Computed values

1. tetragonal Ba2Cu3O4I2 [I4/mmm]: r2SCAN meta-GGA magnetic polarization J 0.043 T, spin polarization at E_F 50 %
2. Sr4RhGa [C2/c]: r2SCAN meta-GGA magnetic polarization J 0.004 T, spin polarization at E_F 28 %
3. monoclinic HfTi2Te4 [C2/m]: r2SCAN+rVV10 magnetic polarization J 0.12 T, spin polarization at E_F 34 %
4. orthorhombic CoNi2B [Cmcm]: r2SCAN meta-GGA magnetic polarization J 0.64 T, spin polarization at E_F -44 %